First-principles data

DFT-r2SCAN run on hexagonal V₂AlC in P6₃/mmc, #194, oxygen diffusing interstitially, at the highest saddle for 3D diffusion, O coordinated by 6 V, host C displaced off lattice sites finished: vibrational energy ħω of O in the fixed host (lowest of three modes) = 57 meV, vibrational energy ħω of O in the fixed host (middle of three modes) = 59 meV, vibrational energy ħω of O in the fixed host (highest of three modes) = 73 meV